According to r²SCAN, an O atom (bonded to 3 In and 1 Zn; 3.43 Å from the defect) at an O vacancy (charge 0; the missing O was bonded to 3 In and 1 Zn; nearest metals Zn at 1.5 Å, In at 2.0 Å, In at 2.4 Å, In at 2.7 Å and In at 3.4 Å) in amorphous 3:1:2 indium-gallium-zinc oxide (remark: such values missed their lab check; a learned potential made the glass; includes a lasting rearrangement of the glass) has a quadrupole coupling C_Q of ¹⁷O of -1.47 MHz and a field-gradient asymmetry η of 0.78.
At the r²SCAN level, an O atom (bonded to 1 In, 2 Ga and 1 Zn; 3.05 Å from the defect) at interstitial H (charge -1; as H on metal; nearest metals Zn at 1.6 Å, Zn at 2.0 Å, Zn at 2.6 Å, Ga at 3.1 Å and Ga at 3.2 Å) in a-InGaZnO₄ (low density, 5.53 g/cc) (remark: not checked against measurements; a learned potential made the glass; usually not the lowest form at this charge; without the cell's charged background, about 0.2 eV higher per unit of positive charge; with the core hole its sign may differ) shows an initial-state O 1s binding-energy shift (relative to its element's mean in the defect-free film) of 0.07 eV and an initial-state O 1s binding-energy shift (relative to the same atom without the defect) of -0.11 eV.
At the r2SCAN ΔSCF on HSE06 geometries level, an O atom (bonded to 2 Hf at 1.93 to 1.94 Å with an angle of 144°; 2.6 Å into the amorphous HfO2 from the interface) in a stack of HfO₂ on (110) GaAs (remark: atoms' shifts narrowly missed their lab check; one small model of the interface) shows a core-level O 1s binding-energy shift (relative to the mean line inside the amorphous HfO2) of -0.78 eV.
According to HSE06, B on Si's site next to Zn on Si's site in diamond cubic Si in Fd-3m (in its lowest form at each charge) (remark: the spin is unsure) has a transition level above valence band (0/-1) of 0.24 eV, a pressure coefficient of the transition level's height above the valence band (0/-1) of -2 meV/GPa and a pressure coefficient of the transition level's depth below the conduction band (0/-1) of -15 meV/GPa.
At the scalar-relativistic PBE0 level, the Cr + Tl system (two neutral atoms in free space) (lowest electronic state obtained, classical binary collision, repulsive part of the potential only, energy in the centre-of-mass frame) (remark: not checked against measurements) shows a momentum-transfer cross section (at 100 eV) of 4.83 Å², a momentum-transfer cross section (at 300 eV) of 2.95 Å², a momentum-transfer cross section (at 1000 eV) of 1.62 Å² and a momentum-transfer cross section (at 3000 eV) of 0.886 Å².
According to ωB97M-V/SMD//B3LYP-D4, the aqueous oxidation of the Si-H bond of Si(SiH3)3-H (a cluster model of silicon) by H2O2 with H3O⁺ (3 further explicit waters, etchant at 1 mol/L, its parts already together, one-step oxidation) (remark: this method missed its lab check) has a Gibbs energy of the reactant complex relative to the separated reactants (25 °C) of 24.3 kJ/mol and a Gibbs energy of the product complex relative to the separated reactants (25 °C) of -383.0 kJ/mol.
At the optB88-vdW//r2SCAN+rVV10 level, RuO4 adsorbed on a full inhibitor layer of trichloro(propyl)silane (bound by Si(nPr)Cl3 + H* → SiC3H7Cl2* + HCl; 2.6 per nm²) on amorphous Si3N4 with 4.3 NH2 and 4.3 NH per nm² (1.16 nm² cell) (remark: not checked against measurements; one patch of a glass that a learned potential made; the slab has a lower form) shows a molecular adsorption energy (negative if bound) of -0.53 eV.
According to r²SCAN, a Ga atom (with a share of the trapped electrons; neighbours O at 1.89, 1.98 and 2.05 Å; nearest metal Ga at 2.48 Å; 1.66 Å from the defect) at an O vacancy holding one H (charge -1; as H on metal; the missing O was bonded to 3 Ga; nearest metals Ga at 1.5 Å, Ga at 1.7 Å, Ga at 2.1 Å, Ga at 3.2 Å and Ga at 3.4 Å) in a-Ga-Zn-O (cation ratio Ga:Zn = 5:1) (remark: a learned potential made the glass; metals trap two of the electrons, and in HSE06 such forms are almost never as stable as charge +1) has a gain of s electrons in the atom's sphere (relative to the same atom without the defect) of 0.16.
At the PBE0-D3(BJ)/SMD//B3LYP-D4 level, the wet-etch step in which HF in water breaks the Si-O bond of the SiO₂ cluster model SiF₃-OSi(OH)₂F (3 additional explicit water molecules, 1 M etchant, associative mechanism) (remark: this method missed its lab check) shows a Gibbs energy barrier at 25 °C (largest rise from the reactants or any minimum reached first) of 25.5 kJ/mol and a log10 of the Eyring rate per bond in s⁻¹ (25 °C, 1 mol/L of etchant) of 8.3.
According to rev-vdW-DF2, CH₃CN adsorbed on the N/Ti-terminated TiN(100) surface has a zero-point energy change on adsorption of 0.03 eV, a net Bader charge on the adsorbate of -0.08 e, a work function change on adsorption (one adsorbate per 1.07 nm²) of -1.22 eV and a highest harmonic wavenumber of the adsorbate of 3013 cm-1.
According to PBEsol on rescaled r2SCAN geometries, the bound vacancy–fluorine pair in Ru in No. 194 (equilibrium vacancies, 1 bar F₂, compound formation excluded) (remark: not checked against measurements) has a log10 of the solubility in F atoms per host atom (100 °C) of -32.4, a log10 of the solubility in F atoms per host atom (400 °C) of -19.6 and a log10 of the solubility in F atoms per host atom (800 °C) of -13.6.
According to LAK on r2SCAN geometries, an O atom (bonded to 3 In and 1 Zn; 3.83 Å from the defect) at an O vacancy holding two H (charge +2; as one H on metal and a hydroxyl; the missing O was bonded to 4 In and 1 Zn; nearest metals Zn at 2.0 Å, In at 2.3 Å, In at 2.6 Å, In at 2.7 Å and In at 2.8 Å) in amorphous In-Zn oxide (In:Zn = 5:1) (remark: such values missed their lab check; a learned potential made the glass) has a quadrupole coupling C_Q of ¹⁷O of 1.48 MHz.
According to r²SCAN, H at an interstitial site in amorphous In-Ga oxide (In:Ga = 1:2 at. ratio) (180-atom model no. 4) (remark: a learned potential made the glass; the activation energy is too high, to judge by measurements) has a long-range migration barrier from the deepest site (charge +1) of 1.54 eV.
At the r2SCAN ΔSCF on r2SCAN+rVV10 geometries level, an F atom (in CF2O; bonded to C; one of 2 alike) of reacted COF2 (turned into CHF2O2 (with OH from the slab, on Si)) on α-cristobalite SiO2(101) with 4.9 single silanols per nm² (coverage 0.61 per nm²) (remark: its lab check passed, but had no case like this; other products may be lower) shows a core-level F 1s binding energy (from the vacuum level of the adsorbate-free surface, calibrated to one measured line) of 692.99 eV.
According to HSE06 on r2SCAN geometries, the (0001) Shockley partial with b = 1/3⟨1-100⟩ and 90° character in InN in No. 186 (b = 1/3⟨1-100⟩, line direction ⟨11-20⟩, slip plane (0001), lowest-energy core structure found, dislocation dipole array with core separation 12 Å) (remark: this method missed its lab check; the cell has little or no gap, so it may not be converged; an electronic state is unsure) has a highest filled level above the bulk valence band (over both cores, with a bulk gap of 0.68 eV) of 1.45 eV and a lowest empty level above the bulk valence band (over both cores, with a bulk gap of 0.68 eV) of 1.68 eV.
According to RPBE//rev-vdW-DF2, CH₂C(CH)CH₂ on CsCl-type RuSi(110) terminated by both Ru and Si (remark: the same calculation in rev-vdW-DF2 missed its lab check) has a formation energy (against CH4(g) and H2(g)) of 5.79 eV.
At the transition-state theory on HSE06-D3(BJ)//r2SCAN+rVV10 level, the reaction O-H* + GaMe3 → O-GaMe2* + CH4 (GaMe3 = trimethylgallium) at a full inhibitor layer of (dimethylamino)trimethylsilane (bound by SiMe3(NMe2) + H* → SiC3H9* + C2H7N; 2.7 per nm²), less one molecule per cell, on amorphous Al2O3 with 7.2 OH per nm² (1.11 nm² cell, gas at 10 Pa) (remark: not checked against measurements; one patch of a glass that a learned potential made; the slab has a lower form; with estimated vibrations) shows a log10 of the net rate per site in s⁻¹, ignoring competing reactions (150 °C) of 4.4, a log10 of the net rate per site in s⁻¹, ignoring competing reactions (250 °C) of 4.3 and a log10 of the net rate per site in s⁻¹, ignoring competing reactions (350 °C) of 3.9.
According to r²SCAN, an O atom (bonded to 1 In and 2 Ga at 1.82 to 2.20 Å) in a-In-Ga-O (cation ratio In:Ga = 1:1) (undefected host, quenched structure no. 2) (remark: such values missed their lab check; a learned potential made the glass) has a quadrupole coupling C_Q of ¹⁷O of 4.26 MHz and a field-gradient asymmetry η of 0.75.
According to RPBE//r2SCAN+rVV10, the reaction 1/2 H2(g) → H(surface) on clean Mo(110) surface after uptake of 4.8 H atoms/nm² (0.84 nm² slab cell) (remark: r2SCAN+rVV10 missed its lab check) has a mean reaction energy (from zero up to this coverage) of -0.59 eV and a mean reaction energy (from 3.6 per nm² up to this coverage) of -0.60 eV.
According to optB88-vdW//rev-vdW-DF2, the reaction AlH(Cp)* → AlH* + (Cp)* on Al/Ni-terminated NiAl(110) (remark: the same calculation in rev-vdW-DF2 missed its lab check; the barrier may be too low, as DFT didn't follow the whole path) has an activation barrier from the adsorbed reactant of 1.34 eV.
According to CCSD(T)//ωB97X-D3(BJ), the Te(NH₂)⁺ + NH₂⁻ channel in the electron-impact ion-pair dissociation of gas-phase Te(NH₂)₂ (remark: not checked against measurements; a ground state's spin is unsure) has a thermochemical threshold energy at 0 K of 9.74 eV.
At the rev-vdW-DF2 level, SH_Se defect in free-standing single-layer 2H-WSe₂ (remark: such values missed their lab check) shows a transition level above valence band (+1/0) of 1.01 eV, a transition level below conduction band (+1/0) of 0.59 eV, a transition level relative to the vacuum level (+1/0) of -4.30 eV, a transition level above valence band (0/-1) of 1.73 eV, a transition level below conduction band (0/-1) of -0.13 eV and a transition level relative to the vacuum level (0/-1) of -3.59 eV.
According to HSE06, a complex of nitrogen at the oxygen position and nitrogen at the oxygen position (N_O–N_O) in monoclinic HfO₂ in No. 14 (charge +1, spin 1/2, on the O site with 3 Hf at a mean 2.08 Å and the O site with 3 Hf at a mean 2.08 Å, about C1 symmetry, nucleus: O with 4 Hf at 2.15 to 2.26 Å, 5.03 Å from the atom with the most spin) has a principal ¹⁷O hyperfine value (smallest in size) of -4.40 MHz, a principal ¹⁷O hyperfine value (middle in size) of -4.47 MHz, a principal ¹⁷O hyperfine value (largest in size) of -7.84 MHz and a core-polarization part of the isotropic ¹⁷O hyperfine coupling of 0.82 MHz.
At the PBEsol ΔSCF on r2SCAN+rVV10 geometries level, a Mg atom (bonded to 6 C, and to 3 Rh of the surface) of intact adsorbed MgCp2 on clean Rh(111) surface (adsorption density 1.01 nm⁻²) (remark: not checked against measurements; partly dissociated, with a bond stretched by over 18%; at best metastable, as a reacted form is lower) shows a core-level Mg 2p3/2 binding-energy shift (relative to Mg bonded to 10 C in gaseous MgCp2, after adding the adsorbate-free surface's work function) of -1.44 eV.
At the r2SCAN+rVV10 level, the reaction O-H* + InEt3 → O-InEt2* + C2H6 (first ligand exchange) on hydroxylated beta-Ga₂O₃ (010) surface with 5.8 terminal and 5.8 bridging OH groups per square nanometre (in-plane supercell area 1.37 nm²) (remark: this method missed its lab check on barriers) shows an activation barrier (from the adsorbed state) of 0.51 eV, a transition-state energy (relative to the separated reactants) of -0.82 eV, a reverse barrier (from the adsorbed products) of 1.62 eV and an overall barrier (largest rise from any state to a later one, desorption included) of 0.51 eV.
According to PBE0-D3(BJ), gaseous TaCl(NH2)4 has a dipole moment of 4.25 D, a HOMO energy of -7.29 eV, a calculated HOMO-LUMO gap of 6.13 eV, a zero-point energy of 273.4 kJ/mol, a standard entropy at 298 K of 416 J/(mol K) and a harmonic wavenumber of the strongest infrared band of 489 cm-1.
At the LC-ωPBE-D3(BJ)/SMD//B3LYP-D4 level, the aqueous cleavage of the Si-Si bond of Si(AsH2)(SiH3)(OH)-SiH3 (a cluster model of silicon with arsenic) by OH⁻ (3 additional explicit water molecules, 1 M etchant, associative mechanism) (remark: this method missed its lab check; the change with temperature is unreliable) shows a log10 of the Eyring rate per bond in s⁻¹ (80 °C, 1 mol/L of etchant) of 3.7.
At the transition-state theory with Eckart tunneling on ωB97M-V//ωB97X-D3(BJ) level, the gas-phase ligand exchange SiH2I2 + Zn(C2H5)2 → SiH2ICH2CH3 + Zn(C2H5)I (remark: not checked against measurements) shows a log10 of the reaction probability per collision (100 °C, high-pressure limit) of -15.7, a log10 of the reaction probability per collision (200 °C, high-pressure limit) of -13.8, a log10 of the reaction probability per collision (300 °C, high-pressure limit) of -12.5 and a log10 of the reaction probability per collision (400 °C, high-pressure limit) of -11.6.
At the CCSD(T)//ωB97X-D3(BJ) level, the dissociation of gaseous SiH into Si and H atoms (remark: not checked against measurements) shows a bond dissociation energy at 0 K of 3.05 eV.
According to r²SCAN, sigma-5 (310)[001] symmetric tilt grain boundary in fcc Ir with Co impurity (one impurity atom per 0.94 nm²) (remark: only its sign was checked against measurements) has a Rice-Wang change in the work of separation per solute atom (negative if embrittling) (solute at its most stable site on either fracture surface) of -0.68 eV and a change in the work of separation per area (solute at its most stable site on either fracture surface) of -0.12 J/m².
According to r2SCAN+rVV10, tetragonal (P4mm) BaTiO₃(001) sandwiched between short-circuited Pt(001) electrodes (16 cation planes thick, ending in TiO2 below and BaO above, fcc Pt strained to fit the film, abrupt single-domain model, polarized toward the top interface, planes counted from the interface that the polarization points away from) (remark: not checked against measurements) has an out-of-plane polar cation-anion offset in cation plane 1 of 0.07 Å, an out-of-plane polar cation-anion offset in cation plane 2 of 0.16 Å, an out-of-plane polar cation-anion offset in cation plane 3 of 0.16 Å, an out-of-plane polar cation-anion offset in cation plane 4 of 0.16 Å, an out-of-plane polar cation-anion offset in cation plane 5 of 0.16 Å and an out-of-plane polar cation-anion offset in cation plane 6 of 0.16 Å.
According to LDA, Sc-doped wurtzite AlN with Sc on 33.3% of cation sites (biaxially strained (-3%) (0001) film, single Al₃₂Sc₁₆N₄₈ SQS, coherent polarization reversal through the layered hexagonal phase) (remark: the same calculation in r2SCAN+rVV10 missed its lab check; real films switch at far lower fields) has an intrinsic coercive field from the path's steepest slope (forward) of 33.8 MV/cm and an intrinsic coercive field from the path's steepest slope (backward) of 33.9 MV/cm.